Computed values

When an O atom (bonded to 3 Ga at 1.86 to 1.94 Å) in amorphous Ga2O3 (defect-free, quenched sample 1) is calculated with r2SCAN meta-GGA (remark: such values missed their lab check; a learned potential made the glass), the oxygen-17 quadrupolar coupling C_Q is 6.07 MHz and the asymmetry parameter of the nuclear quadrupole interaction is 0.33.
When a substitutional Ti impurity (Ti_Ge) in diamond-cubic Ge is calculated with r2SCAN with HSE06 band edges (remark: a further charge may be stable; this method missed its lab check), the only stable charge state is 0.00 e.
When a Ga atom (bonded to 5 O; to 4 O without the defect; 2.44 Å from the defect) at an O vacancy (charge +2; the missing O was bonded to 3 Ga; nearest metals Ga at 1.7 Å, Ga at 2.1 Å, Ga at 2.2 Å, Ga at 2.4 Å and Ga at 3.2 Å) in amorphous oxide of In and Ga in the atomic ratio 1:5 is calculated with LAK on r2SCAN geometries (remark: such values missed their lab check; a learned potential made the glass), the ⁷¹Ga quadrupole coupling C_Q (eQV_zz/h) is -9.2 MHz.
When a C atom (bonded to 3 H and C) of intact adsorbed acetic acid on HfO₂(001) (monoclinic, clean surface) (θ = 0.95 nm⁻²) is calculated with PBEsol ΔSCF on r2SCAN+rVV10 geometries (remark: its lab check passed, but had no case like this; the surface is metastable, as it has a lower form; at best metastable, as a reacted form is lower; a bond of the surface opens), the C 1s XPS binding energy referred to the vacuum level of the surface before adsorption and calibrated to a single measured peak is 290.46 eV.
We ran r2SCAN+rVV10 on the reaction Al(CH3)3(g) → Al(CH3)2* + CH3* (dissociative adsorption; Al(CH3)2 goes to the Al rest atom and CH3 to the Al adatom) at an adatom and the nearest rest atom (bare Al and bare Al) on clean Al-adatom-reconstructed AlN(0001)-2×2 (periodic cell with a 1.00 nm² cross section) (remark: not checked against measurements) and found that its E(product) − E(separated reactants) is -2.56 eV.
When the gas-phase dissociative ionization e⁻ + MoMeCl3 → MoCl3⁺ + CH3 + 2 e⁻ is calculated with r2SCAN-D4//ωB97X-D3(BJ) (remark: not checked against measurements), the thermodynamic threshold (T = 0 K) is 11.07 eV.
We ran TASK on r2SCAN geometries on Cd-doped InAs (F-43m, 6.25% of In sites substituted, 1.1×10²¹ cm⁻³) (regular array of uncharged dopant atoms, r2SCAN+rVV10-optimized cell of the undoped host, spin-orbit effects omitted) (remark: the same calculation in HSE06 missed its lab check) and found that its theoretical doped-minus-undoped band gap difference using the host-like band edges is 0.018 eV.
We ran DFT-LDA on anatase-type TiO₂ with Ti-site co-doping by 1 Sc and 1 V per 8 formula units (most stable ordering identified (P4̄2m), optimized at zero stress, undistorted anatase axes labeled so that a ≤ b) (remark: not checked against measurements) and found that its lattice parameter a is 3.738 Å, its b lattice parameter is 3.738 Å, its c-axis length is 9.592 Å and its volume per f.u. is 33.50 Å3.
We ran rev-vdW-DF2//r2SCAN+rVV10 on dichlorobis(cyclopentadienyl)hafnium adsorbed on a full inhibitor layer of (dimethylamino)trimethylsilane (bound by SiMe3(NMe2) + H* → SiC3H9* + C2H7N; 2.8 per nm²) on amorphous SiO₂ surface with an OH density of 4.1 nm⁻² (lateral cell area: 1.45 nm²) (remark: not checked against measurements; one patch of a glass that a learned potential made; the slab has a lower form) and found that its energy change on adsorption of the intact molecule (negative if bound) is -0.55 eV.
When a Zn atom (bonded to 4 O; 2.48 Å from the defect) at an O vacancy holding one H (charge +1; as H on metal; the missing O was bonded to 1 Ga and 2 Zn; nearest metals Zn at 2.1 Å, Ga at 2.2 Å, Zn at 2.5 Å, Zn at 3.3 Å and Ga at 3.8 Å) in low-density a-InGaZnO₄ model with ρ = 5.53 g·cm⁻³ is calculated with HSE06 on r2SCAN geometries (remark: such values missed their lab check; a learned potential made the glass; includes a lasting rearrangement of the glass), the ⁶⁷Zn quadrupolar coupling constant C_Q is -27.5 MHz.
When Hacac adsorbed on Si-terminated CoSi2(111) (Hacac: acetylacetone (enol)) is calculated with rev-vdW-DF2 (remark: this method missed its lab check), the adsorbate binding energy (negative = attractive) is -0.88 eV and the reaction energy to form it from the gases CH₄, H₂O and H₂ is 4.42 eV.
We ran PBEsol ΔSCF on HSE06 geometries on an O atom (bonded to 1 Al at 1.84 Å and 2 In at 2.09 to 2.17 Å; 1.9 Å into the amorphous InGa3Zn2O8 from the interface) in a stack of amorphous InGa₃Zn₂O₈ capped with amorphous Al₂O₃ (remark: atoms' shifts narrowly missed their lab check; one small model of the interface) and found that its O 1s core-level shift with respect to the mean binding energy in the a-InGa₃Zn₂O₈ interior is -0.79 eV, its O 1s binding energy shift without final-state screening, measured from the average line inside the amorphous InGa₃Zn₂O₈ is -0.91 eV and its O 1s final-state shift vs. the mean BE inside the a-InGa₃Zn₂O₈ layer is 0.12 eV.
When cubic zinc-blende Ga₀.₇₅Sc₀.₂₅N with 25% of the cations substituted by Al (0 GPa, Ga₂₄Sc₁₂Al₁₂N₄₈ quasirandom supercell, single configuration) is calculated with DFT-LDA, the lattice parameter a is 4.514 Å.
We ran r2SCAN meta-GGA on Crᵢ migration in beta-N₄Si₃ (path: the lowest for long-range travel along one line, charge +1) (remark: not checked against measurements) and found that its migration energy ΔEm is 0.14 eV and its activation volume for migration (positive when the barrier increases with pressure) is 0.1 Å3.
When the wet-etch step in which H₃PO₄ in water breaks the Si-O bond of SiF₃-OGe(OH)₃ (cluster model of the oxide formed on SiGe) (3 additional explicit water molecules, 1 M etchant, associative pathway, not the lowest path found) is calculated with r2SCAN-D4/SMD//B3LYP-D4 (remark: this method missed its lab check), the Gibbs free energy barrier at 25 °C (largest rise from the reactants or any preceding minimum) is 41.2 kJ/mol.
When the reaction Si2H6(g) + H* → SiH3* + SiH4(g) (exchange with a surface group; the molecule's Si atom gives one of its own H atoms to the leaving group, and takes the surface's) at a surface Si atom that is rebonded to a step on hydrogen-passivated silicon (001) 2×1 surface having SB steps with rebonded edge atoms (4.73 nm² slab cell) is calculated with ωB97M-V//r2SCAN+rVV10 with a CCSD(T) cluster correction (remark: not checked against measurements), the pre-reaction adsorption energy, negative when bound is -0.53 eV, the energy change on going from the separated reactants to the separated products is -0.33 eV, the energy change from separated reactants to products still adsorbed on the surface is -0.61 eV and the desorption energy of the gaseous product is 0.28 eV.
When a C atom (bonded to 3 H and S) of intact adsorbed MeSH on bare RuAl(110) (coverage 1.00 per nm²) is calculated with RPBE ΔSCF on r2SCAN+rVV10 geometries (remark: its lab check passed, but had no case like this; at best metastable, as a reacted form is lower), the BE(C 1s) relative to the Fermi edge with single-line experimental calibration is 284.99 eV.
When the gas-phase reaction GaCl2(SMe) → GaCl2 + SMe is calculated with ωB97M-V//PBE0-D3(BJ) (remark: not checked against measurements), the bond dissociation enthalpy, ΔH_298 is 314.0 kJ/mol, the ΔrG (298 K, 1 bar) is 266 kJ/mol, the ΔrG (500 K, 1 bar) is 231 kJ/mol and the ΔrG (700 K, 1 bar) is 196 kJ/mol.
We ran r2SCAN+rVV10 on the reaction Hf(NMe2)4 → Hf(NMe2)3* + NMe2* (Hf(NMe2)4 = tetrakis(dimethylamido)hafnium) at a full inhibitor layer of acetylacetone (enol) (bound by Hacac → C5H7O2* + ½ H2; 3.3 per nm²), less one molecule per cell, on bare (110) face of molybdenum (lateral cell area: 1.54 nm²) (remark: not checked against measurements; an unconfirmed saddle) and found that its ETS − E(separated reactants) is 0.36 eV, its activation energy Ea referenced to the adsorbed state is 1.19 eV and its transition-state destabilization by the inhibitor (positive if raised), inhibited minus uninhibited surface at their respective best sites is 3.56 eV.
We ran RPBE + transition-state theory with r2SCAN vibrations on PtAl (space group P213) (0.2 at.% excess Pt) (remark: the same calculation in r2SCAN missed its lab check on diffusion in compounds; a lower path may exist) and found that its local Arrhenius slope at 300 °C, as an activation energy, of the net-transport (not tracer) diffusivity of Al is 1.73 eV, its lg D of Al at 100 °C, mass-transport diffusivity rather than tracer diffusivity, D in cm² s⁻¹ is -25.9, its lg D of Al at 300 °C, mass-transport diffusivity rather than tracer diffusivity, D in cm² s⁻¹ is -17.8 and its lg D of Al at 400 °C, mass-transport diffusivity rather than tracer diffusivity, D in cm² s⁻¹ is -15.6.
We ran HSE06 on r2SCAN+rVV10 geometries on zinc blende Al0.67Sc0.33N with Be on 8.33% of the cation sites and O on 8.33% of the anion sites (stress-free, one quasi-random Al28Sc16Be4N44O4 cell) (remark: this method missed its lab check) and found that its theoretical bandgap (counting any defect levels) is 3.90 eV.
We ran optB88-vdW//rev-vdW-DF2 on the reaction MoO2Br2* → MoOBr2* + O* on Mo/N-terminated β-Mo2N(001) (remark: this method puts whole depositions too far uphill) and found that its ΔE_rxn (species adsorbed separately) is 1.30 eV.
We ran RPBE//rev-vdW-DF2 on the reaction Ti(N(CH3)2)2* → Ti(CH3NCH2)(N(CH3)2)* + H* on Si-terminated C54-TiSi2(111) (remark: this method puts whole depositions too far uphill) and found that its ΔE_rxn (species adsorbed separately) is 0.56 eV.
When Ge in place of one Ni atom in the top plane of the ferromagnetic Ni(100) surface is calculated with BEEF-vdW on rescaled rev-vdW-DF2 geometries (remark: the same calculation in rev-vdW-DF2 missed its lab check on pure metals), the substitution energy of Ge for Ni relative to solid Ge and ferromagnetic bulk Ni is -1.51 eV and the segregation energy E_seg with respect to the same type of site at a depth of 5.2 Å (negative if this site is favoured) is -0.69 eV.